## Pd/Pd(100) (ε = −2%, T = 505 K, F = 0.5 ML/s)
DFT-PBE results
terrace barrier: 0.703 eV